Calculated properties

hexagonal cadmium selenide; GGA-PBEsol (remark: without LO-TO splitting); highest zone-center phonon frequency 185 cm-1